Computed values

| formula | space group | system | method | a* − b* |
|---|---|---|---|---|
| Zn15CdCu20Mg3Ca | R3m | wavelength: 633, thickness: 10 | r2SCAN | 6.0 |
| LaTeS | P4/nmm | - | r2SCAN | -20 |